DFT results

ordered Mg$_{0.25}$Cd$_{0.75}$Te in #215 / r²SCAN+rVV10, harmonic / lowest phonon among the waves that double the cell (negative if imaginary) by r2SCAN 27 cm⁻¹ / highest phonon at Γ without the LO shift by r2SCAN 250 cm⁻¹ / lowest optical phonon at Γ (negative if imaginary) by r2SCAN 33 cm⁻¹ / mean phonon frequency by r2SCAN 116 cm⁻¹ / zero-point energy by r2SCAN 21.6 meV per atom / ratio of the lowest phonon gap's upper edge to its lower (1 if there is no gap) by r2SCAN 1.54